First-principles data

Formula, Case, Theory, Remark, Result
Ga3≡N• dangling bond near the Al2O3/GaN(0001) interface, "1.2 Å into the GaN from interface 2, the N face, (000-1), of GaN against Al2O3", HSE06, one site in one model; this method failed its lab check on Si and SiC, "thermodynamic charge-state transition energy (0/-1) from the valence band top of GaN 1.28 eV; EC − Et (0/-1, GaN) 1.93 eV; Et − Ev (0/-1), a-Al2O3 2.73 eV; Ec − E(0/-1), amorphous Al2O3 2.71 eV"
O vacancy near the SiO2/polar-GaN interfaces, "0.7 Å into the amorphous SiO2 from interface 1, the Ga face, (0001), of GaN against SiO2, at a site bonded to 2 Ga + 1 Si", r2SCAN, one site in one model; the same calculation in HSE06 missed its lab check, thermodynamic charge-state transition energy (+2/0) from the valence band top of GaN 1.18 eV